Simulation summary

bare Cu(111) as against amorphous HfO2 with 6.7 × 10¹⁴ OH/cm², initial uptake of tetrakis(tert-butoxo)hafnium after the inhibitor (dimethylamino)trimethylsilane (100 Pa; a full layer wherever it stays), at 10 Pa precursor by transition-state theory on optB88-vdW//r²SCAN+rVV10 (no better than guessing on published processes) (remark: r2SCAN+rVV10 missed its lab check on sticking probabilities; first steps on ideal surfaces, not a film's selectivity; one patch of a glass that a learned potential made; this approach missed its lab check on selectivity; uptake on HfO2 is rough) → log10 of the uptake rate on Cu(111) over that on HfO2 (150 °C) 11.0